With rev-vdW-DF2, we obtain for the reaction Rh(acac)(cod)* → Rh(cyclo[CCH2CH2CHCHCH2CH2CH])(acac)* + H* on Rh(211) precovered with 5.6 CH3 per nm² (1.78 nm² cell, acac: acetylacetonate, cod: 1,5-cyclooctadiene) (remark: this method missed its lab check on clean surfaces' barriers) an ETS − EIS, with the adsorbed reactant as initial state of 0.40 eV and an energy of the activated complex relative to the reactant in the gas phase of -0.58 eV.

Calculations on an In vacancy near the interface of In0.5Ga0.5As strained in-plane to the InP(001) lattice (depth 5.1 Å in In0.5Ga0.5As from interface 1, 4 As nearest neighbours) with HSE06 (remark: one site in one model; a metastable level; this method missed its lab check) yield an E(-1/-2) − EV, with EV of In0.5Ga0.5As of 0.34 eV, a thermodynamic transition level (-1/-2), energy below the conduction band edge of In0.5Ga0.5As of 0.17 eV, an E(-1/-2) − EV, with EV of InP of 0.81 eV and a thermodynamic transition level (-1/-2), energy below the conduction band edge of InP of 0.52 eV.

With LAK on r2SCAN geometries, we obtain for an O atom (bonded to 4 In; 2.64 Å from the defect) at an O vacancy holding one H (charge +1; as H on metal; the missing O was bonded to 3 In and 1 Zn; nearest metals Zn at 2.0 Å, In at 2.1 Å, In at 2.2 Å, In at 2.8 Å and In at 3.5 Å) in amorphous In-Zn mixed oxide with a molar In-to-Zn ratio of 2:1 (remark: such values missed their lab check; a learned potential made the glass; the sign means little, as η is near 1) a C_Q (e²qQ/h) of ¹⁷O of 2.16 MHz.

With r2SCAN, we obtain for vanadium on the silicon site in 3C-silicon carbide (space group F-43m) (charge-state-specific ground-state geometry) (remark: not checked against measurements) a diagonal component of the isotropic elastic dipole tensor, P11 = P22 = P33 (charge state +1, EF at VBM, positive for lattice expansion) of 3.0 eV.

With ωB97X-D3(BJ), we obtain for the saddle point for the gas-phase Al(C2H5)(CH3)Cl + Zn(C2H5)2 → Al(C2H5)2Cl + Zn(C2H5)(CH3) ligand-exchange reaction (via the spin-singlet route) an abs(ν_imag) of 50 cm-1, a length of the extra chlorine-zinc bond connecting the two reaction partners of 2.40 angstrom, a Mayer bond order (MBO) of the additional Cl–Zn bond linking the reactants of 0.55 and a Σq_Hirshfeld (atoms of reactant 1) of -0.11 e.

With PBEsol on HSE06 geometries, we obtain for the vacancy–yttrium complex (Vac_O–Y_Zr) in baddeleyite (zirconium dioxide) (charge 0, spin 1/2, on the O site with 3 Zr at a mean 2.09 Å, about C1 symmetry, nucleus: Zr with 7 O at 2.06 to 2.27 Å, 3.4 Å from the atom with the most spin) (remark: not checked against measurements) a quadrupolar coupling constant of ⁹¹Zr of -26.6 MHz.

With PBEsol on HSE06 geometries, we obtain for the vacancy–nitrogen complex (Vac_In–N_O) in IGZO (space group P2/m) (Ga and Zn ordered in rows, charge -1, spin 1/2, on the In site with 6 O at a mean 2.19 Å and the O site with 1 Ga and 3 In at a mean 2.15 Å, about C1 symmetry, nucleus: N with 1 O at 1.35 Å, 1 Ga at 2.00 Å and 1 In at 2.23 Å, part of the defect and with the most spin) (remark: this charge is never the stable one; the sign means little, as η is near 1) a CQ(¹⁴N) of -4.19 MHz.

Calculations on the gas-phase protolysis ReCl5 + HCOOH → Re(HCOO)Cl4 + HCl with PW6B95-D3(BJ)//ωB97X-D3(BJ) (remark: the same calculation in ωB97M-V missed its lab check on transition metals' reaction enthalpies; strong spin-orbit coupling is left out) yield a ΔHr(T = 298 K) of 4.6 kJ/mol.

With HISS, we obtain for an yttrium vacancy defect in C-type yttria (yttrium site having 6 oxygen neighbours, mean distance 2.28 Å, excess of spin-up over spin-down worth 0 μB at charge -1 and 1 μB at charge -2, charge -2 relaxed to a metastable form) (remark: one charge is never the lowest (negative U); this method missed its lab check) a trap level Et − Ev (-1/-2) of 2.38 eV and a trap depth Ec − Et (-1/-2) of 4.04 eV.

Calculations on substitutional F on the O site in amorphous Ga-Zn-O (Ga:Zn = 5:1) (at an O site with original bond lengths of 1.84 and 1.86 Å (Ga–O) and 2.03 Å (Zn–O)) with HSE06 (remark: a learned potential made the glass; not checked against measurements; one site in one model; it settled at another place or with other bonds) yield a Fermi level, counted upwards from the conduction band minimum, at which the ion takes two electrons and parts into a neutral O vacancy and a distant ion (charge +1) of -0.12 eV.

With r2SCAN, we obtain for argon diffusing interstitially in trimolybdenum silicide (space group Pm-3n) (Ar surrounded by 1 Si and 4 Mo at the rate-determining saddle point for three-dimensional diffusion) a partial charge on argon from Bader analysis of -0.55 e and a QTAIM atomic basin volume of Ar of 12.5 Å3.

With r2SCAN+rVV10, we obtain for O-deficient orthorhombic Pca2_1 ZrO2 with uncompensated vacancies on 3.12% of the O sites (clamping: polar-phase (001) plane at -2% biaxial strain, orientation: lowest in energy for this phase, cell: Zr32O62) an average Bader charge of Zr of 2.61 e and an average Bader charge of O of -1.35 e.

With PBEsol on r2SCAN geometries, we obtain for titanium diffusing by the vacancy mechanism in Ru2Al3 (space group I4/mmm) (occupying the Ru lattice site, associated with a missing Ru atom) (remark: the same calculation in r2SCAN missed its lab check; a structure wasn't relaxed in its final electronic state; an upper bound) a Q at fixed vacancy concentration of 3.10 eV.

Calculations on gaseous MoO2(NEtMe) (name: (ethylmethylamido)dioxomolybdenum) with G0W0@ωB97X-D3(BJ)//ωB97X-D3(BJ) (remark: not checked against measurements) yield a binding energy of occupied level 1 counted down from the HOMO, degenerate levels counted once of 8.5 eV, a binding energy of occupied level 2 counted down from the HOMO, degenerate levels counted once of 9.9 eV, a binding energy of occupied level 3 counted down from the HOMO, degenerate levels counted once of 10.6 eV, a binding energy of occupied level 4 counted down from the HOMO, degenerate levels counted once of 11.1 eV, a binding energy of occupied level 5 counted down from the HOMO, degenerate levels counted once of 12.0 eV and a binding energy of occupied level 6 counted down from the HOMO, degenerate levels counted once of 12.7 eV.

Calculations on the reaction Ti(CH3)Cp2* → TiCp2* + CH3* on Si/Ti-terminated Ti5Si3(0001) with optB88-vdW//rev-vdW-DF2 (remark: this method puts whole depositions too far uphill; the program warned about an electronic state; an adsorbate's ring lies on the surface, and has nearly left its metal) yield a reaction energy with each species adsorbed separately of -0.86 eV.

Calculations on the reaction 3 Cu(P(CH3)3)Cp(g) + 4 Al(CH3)3(g) → Cu3Al(s) + 3 AlCp(g) + 3 P(CH3)3(g) + 12 CH3(g) with r2SCAN+rVV10//rev-vdW-DF2 (remark: this method missed its lab check, putting depositions too far uphill) yield a reaction energy without zero-point or thermal corrections of 20.62 eV, a thermodynamic driving force as ΔG of reaction at 200 °C, each gas at 1 bar of 12.58 eV, a thermodynamic driving force as ΔG of reaction at 300 °C, each gas at 1 bar of 11.17 eV and a thermodynamic driving force as ΔG of reaction at 400 °C, each gas at 1 bar of 9.78 eV.

Calculations on the reaction O-Si(SiCl3)Cl2* + H2O2 → O-Si(SiCl3)Cl(OOH)* + HCl (co-reactant's ligand exchange; following O-H* + Si2Cl6 → O-Si(SiCl3)Cl2* + HCl; the grafted Si is bonded to one O of the surface; SiCl3 = trichlorosilyl) on SiO2(101) (α-cristobalite, 4.9 single silanols/nm²) (simulation cell of area 1.63 nm²) with transition-state theory on HSE06-D3(BJ)//r2SCAN+rVV10 (remark: r2SCAN+rVV10 missed its lab check on barriers) yield a log10 of the number of barrier crossings per second per free site from the gas at 1 Torr and 100 °C of -4.1, a log10 of the number of barrier crossings per second per free site from the gas at 1 Torr and 200 °C of -3.1, a log10 of the number of barrier crossings per second per free site from the gas at 1 Torr and 300 °C of -2.5, a log10 of the number of barrier crossings per second per free site from the gas at 1 Torr and 400 °C of -2.0, a log10 k for the surface reaction of the adsorbed reactant (k in s⁻¹, 100 °C) of 0.2 and a log10 k for the surface reaction of the adsorbed reactant (k in s⁻¹, 200 °C) of 2.6.

Calculations on an In atom (neighbours O at 2.08, 2.12, 2.13, 2.17, 2.23 and 2.35 Å; nearest metal Ga at 2.90 Å; 2.51 Å from the defect) at interstitial H (charge +1; as a hydroxyl; nearest metals Ga at 2.4 Å, Ga at 2.5 Å, In at 2.5 Å, Ga at 2.7 Å and Ga at 3.3 Å) in amorphous In-Ga mixed oxide with a molar In-to-Ga ratio of 1:5 with LAK ΔSCF on r2SCAN geometries (remark: not checked against measurements; a learned potential made the glass; without the cell's charged background, about 0.2 eV higher per unit of positive charge) yield an In 3d XPS binding energy shift vs. the mean over In atoms in the defect-free film of 0.02 eV.

Calculations on Be on Al's site next to Ti on Al's site in wurtzite AlN (space group P63mc) (charge -1, spin 1/2, about Cs symmetry) with HSE06 yield a total net spin on aluminum atoms of 0.05 electrons, a total net spin on beryllium atoms of 0.00 electrons, a total net spin on nitrogen atoms of 0.07 electrons and a total net spin on titanium atoms of 0.88 electrons.

With RPBE//rev-vdW-DF2, we obtain for the dissociation of adsorbed O2 into 2 O adatoms on Ir(211) with CH2CHCH2 preadsorbed at 1.8 nm⁻² (A = 1.09 nm²) (remark: no saddle was found on the path; the clean surface's value is doubtful) a difference in the proposed energy profile's maximum, precovered minus clean surface, with the gas phase as energy zero of 0.06 eV.

Calculations on a free-standing 0.61 nm thick (110) film of Mo3Al (space group Pm-3n) (7 atomic layers thick, Mo surface and Al subsurface layers on each side, 0.87 Å apart before relaxation) with PBEsol on rescaled r2SCAN geometries (remark: functionals differ widely on its moments) yield a maximum atomic magnetic moment of 0.00 Bohr magnetons.

Calculations on P6_3mc GaN with a substitutional As_N concentration of 6.1×10²⁰ cm⁻³ (1.39% of N sites) (neutral dopants in a periodic supercell, undoped r2SCAN lattice parameters, without SOC) with r2SCAN (remark: not checked against measurements) yield a calculated centre of gravity of the impurity band in the band gap above the top of the valence band of 0.12 eV, a calculated E_min − E_VBM for the impurity band in the gap of 0.03 eV, a calculated upper edge of the in-gap impurity band relative to the VBM of 0.22 eV, an occupied fraction of the impurity-derived gap states of 100 %, an in-gap IB weight on As of 19 % and a projection of the in-gap impurity band onto the atoms adjacent to As of 14 %.

With HSE06 ΔSCF on r2SCAN+rVV10 geometries, we obtain for a surface In atom (bonded to H and 3 P; 0.1 Å below the adsorbate-free surface's top heavy atom) beside the adsorbed product of the step H2 → H* + H* (H2 dissociates at a bond to H) on pristine InP (110) facet (areal coverage of 0.68 per square nanometer) (remark: its lab check passed, but had no case like this; its calibration, in a metal, may not carry over; the product may have lower forms) an EB(In 3d5/2) (adsorbate-free surface E_vac = 0, calibrated to one experimental line) of 448.97 eV.

Calculations on the CO adsorption complex on clean Ag(111) (intact molecule, surface coverage 0.87 nm^-2) with r2SCAN+rVV10 yield a Q_Bader(adsorbate), net of -0.08 e and a ΔΦ of -0.11 eV.